Simulation summary

HSE gives rock salt CrN (#225) a theoretical min. direct gap of 1.87 eV.

HSE gives RbBC8 (#189) a theoretical min. direct gap of 0.65 eV.